{"formula": "reaction of TaBr3Cl2 with HCl to form TaBr2Cl3 and HBr in the gas phase", "xc": "transition-state theory with Eckart tunneling on r2SCAN-D4//ωB97X-D3(BJ)", "remark": "the same calculation in ωB97M-V missed its lab check on rates", "log10(k∞/cm³ molecule⁻¹ s⁻¹) at 100 °C": -14.0, "log10(k∞/cm³ molecule⁻¹ s⁻¹) at 200 °C": -13.8, "log10(k∞/cm³ molecule⁻¹ s⁻¹) at 300 °C": -13.6, "log10(k∞/cm³ molecule⁻¹ s⁻¹) at 400 °C": -13.5}